Simulation summary

[rSCAN] AlIn (P4/mmm, tetragonal) (remark: doubtful: the cell and its end members may not have kept one structure): ΔH_mix from the I4/mmm end members In and Al = 212.7 meV per atom